First-principles data

With transition-state theory with Eckart tunneling on r2SCAN-D4//ωB97X-D3(BJ), we obtain for the vapor-phase conversion of SiHCl(CH3)2 and AlH3 into SiH2ClCH3 and AlH2(CH3) by exchange of ligands (remark: not checked against measurements) a log10 of the bimolecular rate constant in cm³/(molecule·s) at 100 °C (high-pressure limit) of -23.7, a log10 of the bimolecular rate constant in cm³/(molecule·s) at 200 °C (high-pressure limit) of -21.7, a log10 of the bimolecular rate constant in cm³/(molecule·s) at 300 °C (high-pressure limit) of -20.4 and a log10 of the bimolecular rate constant in cm³/(molecule·s) at 400 °C (high-pressure limit) of -19.4.

Calculations on the gas-phase conversion of SnH3Cl to SnH4 via protonolysis by H2 with release of HCl with transition-state theory with Eckart tunneling on CCSD(T)//ωB97X-D3(BJ) (remark: the same calculation in ωB97M-V missed its lab check on rates; its basis overbinds saddles with such heavy atoms, so the barrier is probably too low) yield a log10 of the bimolecular rate constant in cm³/(molecule·s) at 100 °C (high-pressure limit) of -38.9, a log10 of the bimolecular rate constant in cm³/(molecule·s) at 200 °C (high-pressure limit) of -33.1, a log10 of the bimolecular rate constant in cm³/(molecule·s) at 300 °C (high-pressure limit) of -29.3 and a log10 of the bimolecular rate constant in cm³/(molecule·s) at 400 °C (high-pressure limit) of -26.6.